Calculated properties

| Formula | Symmetry | Theory | Real permittivity ε′ at 633 nm | Optical dielectric constant (imaginary part, 633 nm) |
|---|---|---|---|---|
| CuLaGeF | No. 129 | r2SCAN meta-GGA | 14 | 8.5 |
| Zn$_6$CuRh$_2$ | No. 12 | r2SCAN meta-GGA | -5.2 | 17 |
| Hf2Cr3Ir | P63/mmc | r2SCAN meta-GGA | 4.1 | 27 |
| SnInNi$_2$ | No. 59 | r2SCAN meta-GGA | -7.8 | 11 |
| Mg6IrIn2 | P-62m | r2SCAN meta-GGA | -15 | 24 |
| Ba3IrC4 | C2/m | r2SCAN meta-GGA | 9.7 | 11 |
| CrW$_2$ | No. 63 | r2SCAN meta-GGA | 3.2 | 28 |
| Au$_2$Ag | No. 71 | r2SCAN meta-GGA | -14 | 2.4 |
| Ag$_2$SrLi$_2$Sb$_2$ | No. 166 | r2SCAN meta-GGA | 16 | 16 |
| Al$_3$Au$_6$Y$_2$ | No. 167 | r2SCAN meta-GGA | -6.7 | 16 |
| In$_5$IrSr | No. 123 | r2SCAN meta-GGA | -7.0 | 22 |
| Ga$_6$Zn$_2$Sr | No. 123 | r2SCAN meta-GGA | -12 | 33 |
| AlGaSr | No. 129 | r2SCAN meta-GGA | 13 | 31 |
| Ni$_4$MgLa$_2$As$_3$ | No. 115 | r2SCAN meta-GGA | 5.1 | 15 |
| Nb$_6$TaHf | No. 38 | r2SCAN meta-GGA | -6.6 | 13 |
| Pt$_5$GeAs | No. 123 | r2SCAN meta-GGA | 8.4 | 41 |